Q: What does rev-vdW-DF2 give for TaI5 adsorbed on Si-terminated TaSi2(10-12) precovered with 3.9 N(CH3)2 per nm² (1.53 nm² cell) (remark: this method missed its lab check on clean surfaces; an adsorbed state may be short-lived; it may split as it lands)?
A: The chemisorption or physisorption energy (negative if bound) is -0.86 eV.

Task: estimate the RPBE//rev-vdW-DF2 result for AlH3(N(CH3)3) adsorbed on Al-terminated θ-CuAl2(001) precovered with 0.5 iPr-amd per nm² (1.83 nm² cell, iPr-amd: N,N'-diisopropylacetamidinate) (remark: the same calculation in rev-vdW-DF2 missed its lab check on clean surfaces).
Answer: chemisorption or physisorption energy (negative if bound) -0.86 eV